Simulation summary

[r²SCAN] wurtzite BP (#186): enthalpy of formation = -0.47 eV per atom [experimental value: BP (cubic, F-43m): formation enthalpy = -27.6 kcal/mol (298 K)]
[r²SCAN] Fe₁₅Pd (#221): enthalpy of formation = -0.02 eV per atom
[r²SCAN] CoNi₆Al (#123): enthalpy of formation = -0.20 eV per atom
[r²SCAN] LaPd₂ZnAl (#129): enthalpy of formation = -0.79 eV per atom
[r2SCAN+rVV10] AgGa(SeO4)2 (R-3): enthalpy of formation = -0.93 eV per atom
[r²SCAN] Mg₃Rh₂Cu (#65): enthalpy of formation = -0.40 eV per atom
[r2SCAN+U] VP₂O₇ (#4): enthalpy of formation = -2.46 eV per atom
[r2SCAN+rVV10] SrZrNi₂As₂ (#194): enthalpy of formation = -0.96 eV per atom
[r2SCAN+rVV10] In₂TeS₄ (#82): enthalpy of formation = -0.33 eV per atom
[r²SCAN] Mn3FeGe2 (Amm2): enthalpy of formation = -0.09 eV per atom
[r²SCAN] Cr₃Ir₇ (#12): enthalpy of formation = -0.24 eV per atom
[GGA-PBEsol] LiFeAlH₆ (#173): enthalpy of formation = -0.27 eV per atom
[r²SCAN] Cu₃SiO₄ (#121): enthalpy of formation = -1.37 eV per atom
[r²SCAN] MgBe₂Se₃ (#9): enthalpy of formation = -1.07 eV per atom
[r²SCAN] Co2P (P-6): enthalpy of formation = -0.40 eV per atom [experimental value: Co2P (Pnma): formation enthalpy = -44.8 kcal/mol (298 K)]
[r2SCAN+rVV10] sulvanite-type Cu₃VTe₄ (#215): enthalpy of formation = -0.28 eV per atom